compound; symmetry; case; functional; surface formation energy [J/m^2]
Ba2Zn2O2SeTe; P3m1; (11-20) surface, 8.4 Å film; r2SCAN+D3(BJ)-ATM; 0.54